Computed values

A surface Si atom (bonded to 4 Si; 3.2 Å below the surface's top heavy atom; one of 8 alike) of Cl/Si(100)-(2×1) (1 ML, one Cl per dimer atom) was studied in PBEsol ΔSCF on r²SCAN+rVV10 geometries, where its core-level Si 2p3/2 binding energy (from the vacuum level, calibrated to one measured line) equals 104.94 eV and its core-level Si 2p3/2 binding-energy shift (relative to the substrate's own line) equals -0.07 eV.
A surface Si atom (bonded to 4 Ni and Si, and to Cl of the adsorbate; 0.1 Å above the adsorbate-free surface's top heavy atom) beside adsorbed atomic Cl on bare NiSi(010), in the setting Pnma, whose b is the shortest axis (coverage 0.89 per nm²) was studied in RPBE ΔSCF on r²SCAN+rVV10 geometries (remark: its lab check passed, but had no case like this; the thin slab distorts; the surface is metastable, as it has a lower form), where its core-level Si 2p3/2 binding energy (from the Fermi level, calibrated to one measured line) equals 99.91 eV and its core-level Si 2p3/2 binding-energy shift (relative to the substrate's own line) equals 0.24 eV.
A Si atom (bonded to 2 H and 2 I) of gaseous diiodosilane (SiH2I2) (free gas-phase molecule) was studied in RPBE ΔSCF on r²SCAN+rVV10 geometries, where its core-level Si 2p3/2 binding energy (from the vacuum level, calibrated to one measured line) equals 107.84 eV and its core-level Si 2p3/2 binding-energy shift (relative to Si bonded to 4 H in gaseous SiH4) equals 0.74 eV.
Within RPBE ΔSCF on r²SCAN+rVV10 geometries, a surface Si atom (bonded to 4 Ti, and to Ge of the adsorbate; 0.1 Å above the adsorbate-free surface's top heavy atom) beside reacted GeH4 (split into GeH3 (on Si and Ti) and H (on Si and Ti)) on bare, unpassivated (001) surface of the C54 polymorph of TiSi₂ (adsorbate coverage of 0.64 per nm²) (remark: its lab check passed, but had no case like this; the thin slab distorts; the surface is metastable, as it has a lower form; other products may be lower) is found to have a core-level Si 2p3/2 binding energy (from the Fermi level, calibrated to one measured line) of 99.39 eV and a core-level Si 2p3/2 binding-energy shift (relative to the substrate's own line) of 0.31 eV.
Within RPBE ΔSCF on r²SCAN+rVV10 geometries, a Si atom (in SiH; bonded to H, and to 3 Rh of the surface) of reacted SiH3 (split into SiH (on Rh) and 2 × H (on Rh)) on adsorbate-free Rh (111) facet (adsorbate coverage of 1.01 per nm²) (remark: its lab check passed, but had no case like this; other products may be lower) is found to have a core-level Si 2p3/2 binding energy (from the Fermi level, calibrated to one measured line) of 99.13 eV.
A Si atom (in C3H9Si; bonded to 3 C, and to O of the surface) of the adsorbed product of the step SiMe3(NMe2) → SiMe3* + NMe2* on bare monoclinic HfO2(-111) (coverage 0.76 per nm²) was studied in r²SCAN ΔSCF on r²SCAN+rVV10 geometries (remark: its lab check passed, but had no case like this; the product may have lower forms), where its core-level Si 2p3/2 binding energy (from the vacuum level of the adsorbate-free surface, calibrated to one measured line) equals 106.07 eV.
Within PBEsol ΔSCF on r²SCAN+rVV10 geometries, a surface Si atom (bonded to 3 O, and to F of the adsorbate; 2.3 Å below the adsorbate-free surface's top heavy atom) beside reacted F2 (split into CH3F (with CH3 from the slab, with no bond to the surface) and F (on Si)) on α-cristobalite SiO₂(101) surface with 4.9 Si-CH₃ groups per nm² (adsorbate coverage of 0.61 per nm²) (remark: its lab check passed, but had no case like this; other products may be lower) is found to have a core-level Si 2p3/2 binding energy (from the vacuum level of the adsorbate-free surface, calibrated to one measured line) of 107.90 eV and a core-level Si 2p3/2 binding-energy shift (relative to the substrate's own line) of 0.68 eV.
A Si atom (in H5Si2; bonded to 2 H and Si, and to O of the surface) of reacted Si2H6 (split into H5Si2 (on O) and H (on Al)) on clean (0001) face of Al₂O₃ in the alpha phase (adsorbate coverage of 0.73 per nm²) was studied in PBEsol ΔSCF on r²SCAN+rVV10 geometries (remark: its lab check passed, but had no case like this; other products may be lower), where its core-level Si 2p3/2 binding energy (from the vacuum level of the adsorbate-free surface, calibrated to one measured line) equals 106.89 eV.
A surface Si atom (bonded to 3 Co and Si, and to F of the adsorbate; level with the adsorbate-free surface's top heavy atom) beside reacted MoF6 (split into F4Mo (on Co and Si) and 2 × F (on Si)) on clean Si-Co-Si trilayer-terminated CoSi₂(111) (adsorbate coverage of 0.91 per nm²) was studied in r²SCAN ΔSCF on r²SCAN+rVV10 geometries (remark: its lab check passed, but had no case like this; other products may be lower), where its core-level Si 2p3/2 binding energy (from the Fermi level, calibrated to one measured line) equals 99.97 eV, its core-level Si 2p3/2 binding-energy shift (relative to the substrate's own line) equals 0.58 eV, its initial-state part of the Si 2p3/2 shift (relative to the substrate's own line) equals 0.52 eV and its final-state (screening) part of the Si 2p3/2 shift (relative to the substrate's own line) equals 0.06 eV.
Within PBEsol ΔSCF on r²SCAN+rVV10 geometries, a Si atom (in C2H6ClSi; bonded to 2 C and Cl, and to N of the surface) of the adsorbed product of the step N-H* + SiMe3Cl → N-SiMe2Cl* + CH4 on β-Si3N4(0001) with 6.0 NH2 and 6.0 NH per nm² (coverage 0.67 per nm²) (remark: its lab check passed, but had no case like this; the product may have lower forms) is found to have a core-level Si 2p3/2 binding energy (from the vacuum level of the adsorbate-free surface, calibrated to one measured line) of 105.40 eV and a core-level Si 2p3/2 binding-energy shift (relative to the substrate's own line) of 0.85 eV.
Within r²SCAN ΔSCF on r²SCAN+rVV10 geometries, a Si atom (bonded to 2 H and 2 I) of intact adsorbed SiH2I2 on adsorbate-free Ir (111) facet (adsorbate coverage of 0.98 per nm²) (remark: its lab check passed, but had no case like this; at best metastable, as a reacted form is lower) is found to have a core-level Si 2p3/2 binding energy (from the Fermi level, calibrated to one measured line) of 101.00 eV.
Within RPBE ΔSCF on r²SCAN+rVV10 geometries, a Si atom (in ClH2Si; bonded to 2 H and Cl, and to 3 Cu of the surface) of the adsorbed product of the step SiH2Cl2 → SiH2Cl* + Cl* on adsorbate-free Cu (111) facet (adsorbate coverage of 1.14 per nm²) (remark: its lab check passed, but had no case like this; the product may have lower forms) is found to have a core-level Si 2p3/2 binding energy (from the Fermi level, calibrated to one measured line) of 100.27 eV.